Simulation summary

Within DFT (r2SCAN), B₂CLu (Pbam, #55) is found to have a volume of 10 Å³ per atom.

Na2WO4 (Fd-3m) was studied in DFT (r2SCAN), where its bulk modulus equals 60 GPa.

Within r2SCAN+rVV10, Ag₂I₃Rb (Cmcm, #63) is found to have a shear modulus of 6 GPa and a Young's modulus of 17 GPa.

AgCdCuSiTe₄ (I-4, #82) was studied in hybrid DFT (HSE06), where its computed least direct gap equals 1.17 eV.

Within DFT (r2SCAN), EuGa₃Ni₂ (Cmcm, #63) is found to have a volume of 16 Å³ per atom.

F₆GaRb₃ (Fm-3m, #225) was studied in DFT (r2SCAN), where its energy of formation equals -3.0 eV per atom.

Within DFT (r2SCAN), MgMn₂ (P6₃/mmc, #194) is found to have a computed band gap of 0.0 eV.

Within DFT (r2SCAN), the (10-1) surface of BaPd3P2 (C2/m) is found to have a work function of 2.5 eV.

Ag₃Se₄Ta (P-43m, #215) was studied in r2SCAN+rVV10, where its computed least direct gap equals 2.28 eV.

Ac2C2Te (C2/c) was studied in DFT (r2SCAN), where its net moment equals 0.0 μB per atom.

PdTi₂V (P4/mmm, #123) was studied in r2SCAN+DMFT at 600 K with a fixed double counting, where its magnetic ions' share of the states at the poorer edge of the gap by DMFT, taken as 0 if there is no gap or a wide band sets it equals 0.00 %.

Within DFT (r2SCAN), HfMgO₃ (R3c, #161) is found to have a bulk modulus of 172 GPa.

Within DFT (r2SCAN), Co₃Ni (Pm-3m, #221) is found to have a net moment of 1.6 μB per atom.

ClLi₃Se₃Te (R3m, #160) was studied in AFQMC on cohesion (with the RPA's size correction), where its cohesive energy by AFQMC equals 3.11 eV per atom and its share of the cohesive energy that comes from correlation equals 40.1 %.

Sb₂Ti (I4/mcm, #140) was studied in DFT (r2SCAN), where its energy of formation equals -0.4 eV per atom.

In experiments on LiZnPO4·H2O (Pna21), the density is 2.86 g/cm³ (zeolite ABW type, powder, 298 K, calculated from X-ray cell, X-ray Rietveld refinement). LiZnPO4·H2O (Pna21) was studied in r2SCAN+rVV10, where its density equals 2.97 g/cm³, its energy above competing phases equals 13 meV/atom and its cohesive energy equals 4.54 eV/atom.